Simulation summary

Hf (P63/mmc, #194), O diffusing interstitially, at the highest saddle for diffusion in three dimensions, O next to 3 Hf
functional: r²SCAN
shortest O-Hf interatomic distance: 2.00 Å
shortest distance from O to any Hf site of the undistorted host lattice: 1.82 Å
O hop length: 2.09 Å